First-principles data

Fe4VC2Si (I4/mcm) / PBE / volume 9.6 Å³ per atom
TiNbRu4PtAl3 (Amm2) / r2SCAN / volume 14.4 Å³ per atom